DFT results

Zr(OiPr)4 adsorbed on α-cristobalite SiO2(101) with 4.9 single silanols per nm² (adsorbed without dissociation, 0.61/nm²) was studied in r2SCAN+rVV10 (remark: this method missed its lab check; counts from the monomer, though the vapour can be largely dimers; at best metastable, as a reacted form is lower in r2SCAN+rVV10), where its ΔE_ads (negative means binding) equals -1.68 eV.